Crystal & Case & Theory & Remark & Valence band edge vs. the vacuum level above the top surface (at 0.31 of the way along Γ→K) [eV] & Projected weight of the highest-energy valence band state on layer 1 from the bottom [%] & Projected weight of the highest-energy valence band state on layer 2 from the bottom [%] & E$_{CBM}$ at M w.r.t. the vacuum above the top surface [eV] & Projected weight of the lowest-energy conduction band state on layer 1 from the bottom [%] & Projected weight of the lowest-energy conduction band state on layer 2 from the bottom [%] \\
\hline
SnSSe (Se-Sn-S from the top) on PtSe$_2$ in the AbC AbC stacking & registry given bottom first, anions in caps, strained to a shared lattice constant a & rev-vdW-DF2 with spin-orbit coupling & not checked against measurements; rough, as the gap is nearly or fully closed & -5.315 & 83 & 17 & -5.226 & 12 & 88 \\